Calculations on a defect pair of substitutional boron and a single vacancy in C (space group Fd-3m) (charge 0, spin 1/2, about Cs symmetry, nucleus: C with 4 C at 1.54 to 1.56 Å, 2.44 Å from the atom with the most spin, mean of 2 alike, the lower in isotropic coupling's size of 2 such) with HSE06 (remark: may be spin-contaminated) yield a smallest-magnitude principal value of the ¹³C hyperfine tensor of 20.3 MHz, an intermediate-magnitude principal value of the ¹³C hyperfine tensor of 20.6 MHz, a largest-magnitude principal value of the ¹³C hyperfine tensor of 32.1 MHz and a core contribution to A_iso(¹³C) of -3.66 MHz.

Calculations on cubic zinc-blende Ga0.75Sc0.25N with 2.08% of the cations substituted by La (stress-free, one quasi-random Ga35Sc12LaN48 cell) with r2SCAN+rVV10 yield an average AIM (Bader) charge of Ga of 1.62 e, an average AIM (Bader) charge of Sc of 1.88 e, an average AIM (Bader) charge of La of 1.80 e and an average AIM (Bader) charge of N of -1.69 e.

With r2SCAN on r2SCAN+rVV10 geometries, we obtain for a surface W atom (bonded to 10 W, and to F and Mo of the adsorbate; level with the adsorbate-free surface's top heavy atom; one of 2 alike) beside the adsorbed product of the step MoF6 → MoF5* + F* on bare W(110) (coverage 0.88 per nm²) (remark: the product may have lower forms) a ground-state Bader charge of W of 0.26 e and a Bader charge of W with the core hole (hole charge included) of -0.33 e.

With r2SCAN-D4//ωB97X-D3(BJ), we obtain for the gas-phase DEA reaction ZrF4(AsH3) + e⁻ → ZrF3(AsH3) + F⁻ (remark: not checked against measurements) a thermochemical onset at 0 K of 3.40 eV.